At the DFT-r2SCAN level, LiCa$_2$NpN$_4$ (space group I4/mmm) shows a heat of formation of -1.20 eV per atom.

At the DFT-r2SCAN level, KLiO (space group Pnma) shows a heat of formation of -1.56 eV per atom.

According to DFT-r2SCAN, Sr$_5$Pt$_2$ (space group C2/c) has a heat of formation of -0.63 eV per atom.

According to r2SCAN+rVV10, BaAlAs$_2$ (space group Immm) has a heat of formation of -0.92 eV per atom.

At the DFT-r2SCAN level, WNi$_6$Ag (space group P4/mmm) shows a heat of formation of 0.07 eV per atom.

At the r2SCAN+U level, bismuth chromite (BiCrO$_3$) (space group R3m) shows a heat of formation of -1.83 eV per atom.

At the DFT-r2SCAN level, Sr$_3$Ir$_2$Ga$_9$ (space group Immm) shows a heat of formation of -0.50 eV per atom.

According to DFT-r2SCAN, ZrAu$_2$Al$_2$ (space group P4/nmm) has a heat of formation of -0.55 eV per atom.

According to r2SCAN+rVV10, Cs$_2$TcICl$_5$ (space group I4mm) has a heat of formation of -1.64 eV per atom.

According to DFT-r2SCAN, Y2Ni5Cu5 (space group Pmmm) has a heat of formation of -0.25 eV per atom.

At the DFT-r2SCAN level, Y$_2$GaSe (space group R-3m) shows a heat of formation of -1.37 eV per atom.

At the DFT-r2SCAN level, Ti$_2$Rh$_2$Zn$_3$ (space group C2/m) shows a heat of formation of -0.54 eV per atom.

According to DFT-r2SCAN, Y6MgS8 (space group Fm-3m) has a heat of formation of -2.26 eV per atom.

According to r2SCAN+U, Ni3(PO4)2 (space group P-1) has a heat of formation of -1.94 eV per atom.

At the r2SCAN+rVV10 level, Na4LaY3Te8 (space group R-3m) shows a heat of formation of -1.59 eV per atom.

According to DFT-r2SCAN, LaMg2Sn2 (space group P4/mmm) has a heat of formation of -0.52 eV per atom.

According to DFT-r2SCAN, VSi (space group P2$_1$3) has a heat of formation of -0.45 eV per atom.

According to DFT-r2SCAN, MnCo$_2$Ga$_8$ (space group Cmmm) has a heat of formation of -0.15 eV per atom.

At the DFT-r2SCAN level, TiCo$_6$As$_4$ (space group P-6m2) shows a heat of formation of -0.22 eV per atom.

At the DFT-r2SCAN level, GdTi6Sn4 (space group R-3m) shows a heat of formation of -0.49 eV per atom.

At the DFT-r2SCAN level, CaVRh$_2$ (space group P4/mmm) shows a heat of formation of -0.37 eV per atom.

At the DFT-r2SCAN level, CrU2Se6 (space group P21/c) shows a heat of formation of -1.25 eV per atom.

According to DFT-r2SCAN, V4Zn2CN (space group P-3m1) has a heat of formation of -0.60 eV per atom.

At the DFT-r2SCAN level, Sr3ZnRhO6 (space group R-3c) shows a heat of formation of -2.27 eV per atom.

At the DFT-r2SCAN level, La$_2$Pd$_5$P$_2$ (space group P4/mmm) shows a heat of formation of -0.96 eV per atom.

According to DFT-r2SCAN, MnZn$_2$ (space group P-62m) has a heat of formation of -0.10 eV per atom.

According to r2SCAN+U, Li$_2$CdCrCl$_6$ (space group P1) has a heat of formation of -1.61 eV per atom.

According to DFT-r2SCAN, BaNiPu$_2$N$_4$ (space group Cmcm) has a heat of formation of -1.11 eV per atom.

At the DFT-r2SCAN level, 6H-SrIrO$_3$ shows a heat of formation of -1.81 eV per atom.

According to DFT-r2SCAN, SrAu2In2 (space group Pnma) has a heat of formation of -0.64 eV per atom.

According to r2SCAN+U, CeCrF$_5$ (space group C2/c) has a heat of formation of -3.63 eV per atom.

According to r2SCAN+U+rVV10, V3SBr7 (space group Cm) has a heat of formation of -1.01 eV per atom.